BF2 on the (211) surface of iridium by rev-vdW-DF2 -> minimum bond length from adsorbed-species boron to surface iridium 2.10 Å, F–B bond distance in the adsorbate 1.34 Å